r2SCAN gives B1 InSe a density of states within about 0.2 eV of the Fermi level of 0.482 states/eV per atom and a mean Fermi velocity of 8.463 10⁵ m/s.

PW91 gives SbFeO₃ in R3c, rhombohedral (no spin) a density of states within about 0.2 eV of the Fermi level of 0.747 states/eV per atom.